Computed values

r2SCAN+rVV10 predicts that half-Heusler LiMgBi (space group F-43m) has a bulk modulus of 36 GPa.
DFT (r2SCAN) predicts that Co2TaAl (space group Fm-3m) has a bulk modulus of 215 GPa.
DFT (r2SCAN) predicts that K2NaFeO3 (space group P-1, #2) has a bulk modulus of 51 GPa.
r2SCAN+rVV10 gives K3Er4Cu5Te10 (space group Pmn2_1, #31) a bulk modulus of 39 GPa.